formula  symmetry  method  result
CoCrS2  P-4m2  r2SCAN+rVV10  mean Co Bader volume 12.3 Å3; mean Cr Bader volume 10.9 Å3; mean S Bader volume 24.2 Å3
Sr2HgBi2  Cmc21  r2SCAN+rVV10  mean Sr Bader volume 21.8 Å3; mean Hg Bader volume 31.1 Å3; mean Bi Bader volume 49.0 Å3